1. monoclinic AlAu [P2$_1$/m], 0.2 at.% Au-rich, unit cell with β = 92°: RPBE + dilute-defect thermodynamics (remark: the same calculation in r2SCAN missed its lab check on diffusion in compounds; a lower path may exist) effective activation energy at 300 °C of diffusion by the Au vacancy, formation plus migration (across (100)) 2.29 eV, effective activation energy at 300 °C of diffusion by the Al antisite-vacancy pair, formation plus migration (across (100)) 3.97 eV, effective activation energy at 300 °C of diffusion by the Au antisite-vacancy pair, formation plus migration (across (100)) 0.83 eV, effective activation energy at 300 °C of diffusion by the divacancy, formation plus migration (across (100)) 1.95 eV, effective activation energy at 300 °C of diffusion by the Al interstitial, formation plus migration (across (100)) 2.69 eV